Formula  Space group  Functional  Energy difference ΔE with respect to the Pmn21 ordered configuration [meV atom⁻¹]
MgHF  #65  r²SCAN  4.204